Formula, Space group, System, Method, Remark, Result, observed
CaAg5F8, #82, "Au-on-Ag substitution (4-fold site), 1 in 10", r2SCAN, -, electronic DOS in a window of about ±0.4 eV centered on the Fermi energy 0.208 states/eV per atom, -
Sr3Ag2Zn2P4, #164, "Sb-on-P substitution (3-fold site), 1 in 12", PBEsol, doubtful, electronic DOS in a window of about ±0.4 eV centered on the Fermi energy 0.134 states/eV per atom, -
In3NSb2, #119, "Sn-on-In substitution (next to 4 Sb), 1 in 15", v2-sregTM, -, electronic DOS in a window of about ±0.4 eV centered on the Fermi energy 0.223 states/eV per atom, -
CrPt, #123, -, PBEsol, -, electronic DOS in a window of about ±0.4 eV centered on the Fermi energy 1.170 states/eV per atom; spin polarization near EF 24.26 %; max. atomic spin moment ms 0.731 μB, "CrPt (CuAuI type, P4/mmm): ordered moment 2.24 μB (for Cr, 300 K, atomically ordered)"